monoclinic C2H3AgClN (space group P21/m) was studied in rev-vdW-DF2, where its mean electron mass equals 1.75 m_e.
trigonal GeBi2Sb2Se7 (space group P-3m1) was studied in DFT (LDA), where its volume equals 25.5 Å³/atom.
tetragonal Ti2RuSi2 (space group P4/mbm) (ε = -2.4% along [100], all other strain components zero) was studied in DFT (r2SCAN), where its mean distance to the nearest neighbour equals 2.429 Å, its shortest distance from Ti to its first shell of neighbours equals 2.546 Å and its longest distance from Ti to its first shell of neighbours equals 3.206 Å.
Within PET-OMat-S (machine-learned potential), SrPdGa (space group P-62m) is found to have a lowest optical phonon at the zone centre (negative if imaginary) of 37.96 cm⁻¹.